LaYBi2 (P4/mmm) by hybrid DFT (HSE06) => calculated band gap 0.00 eV
tetragonal Hf₄CrN₄ (I4/m, No. 87) by BEEF-vdW => volume per atom 12.1 Å³ per atom
tetragonal CdHgO₂ (I4̄2d, No. 122) by MS1 => calculated band gap 0.00 eV
tetragonal LiHfRh₄Zn₂ (P4/mmm, No. 123) by PET-MAD-S 1.6 (machine-learned potential) (remark: without LO-TO splitting) => maximum zone-center phonon frequency (no LO-TO splitting) 438 1/cm
orthorhombic Lu₂SeO₅ (Aem2, No. 39) by rVV10 => volume per atom 14.1 Å³ per atom
triclinic C₁₈H₁₀F₂N₂O₄ (P1̄, No. 2), pressure: 1 GPa by rVV10 => lowest optical phonon frequency at Γ (imaginary shown as negative) 64.84 1/cm
trigonal Cs₂LiVI₆ (P3̄m1, No. 164) by SevenNet-0 (machine-learned potential) => volume per atom 41.6 Å³ per atom
tetragonal Mg₃TiRh₄ (P4/mmm, No. 123) by LAK => calculated band gap 0.00 eV
TaWV2S8 (Pmm2), spins alternating (010) planes by HSE06+D3(BJ) => calculated band gap 0.00 eV
cubic RuPtNiAl (F4̄3m, No. 216) by hybrid DFT (HSE06) (remark: doubtful: the average over energy may be far from the value at the Fermi level itself, and can even change the other way) => density of states within about 0.2 eV of the Fermi energy 1.080 states/eV per atom
rhombohedral ZnAl₄As₄S (R3m, No. 160) by MACE-MPA-0 (machine-learned potential) => volume per atom 22.8 Å³ per atom
hexagonal Zr₃PtNiMnAl₃ (P6̄, No. 174) by DFT (PBEsol) => C44 93.17 GPa, polycrystalline Poisson's ratio ν (Hill average) 0.312, longitudinal sound speed in the polycrystalline material 5.647 km s⁻¹, speed of sound (shear waves, polycrystal) 2.953 km s⁻¹, Debye temperature (elastic) 389.1 K
tetragonal EuAu₃Ga (I4mm, No. 107) by DFT (PBEsol) => density of states within about 0.2 eV of the Fermi energy 1.303 states/eV per atom, spin polarization near EF 69.25 %, largest on-site spin moment 6.518 Bohr magnetons
Hg3Zn5S6Te2 (P3m1), -0.5% uniaxial strain along [0001] by Stillinger-Weber (force field) => volume per atom 23.8 Å³ per atom
orthorhombic SrMgZnSb₂ (Cmc2₁, No. 36) by DFT (r2SCAN) => median optical transition energy 3.260 eV
rhombohedral V₂CAs₂ (R3̄m, No. 166), under biaxial strain of -0.75% in the (0001) plane by rev-vdW-DF2 => energy relative to the unstrained structure 1.580 meV/atom, half-trace of the in-plane stress tensor (compression negative) -2.141 GPa